Calculated properties

formula & space group & case & method & remark & result \\
\hline
Fe2Pd4CuAg & P4/mmm & 1 + 1 superlattice & MACE-MPA-0 (machine-learned potential) & - & bulk modulus B$_0$ 143 GPa \\
orthorhombic Hf$_4$Co$_2$NiPd & Pmm2, no. 25 & 1 + 1 superlattice & DFT (LDA) & doubtful: it includes the strain energy of another functional's geometry & ΔH$_f$ -0.52 eV atom⁻¹ \\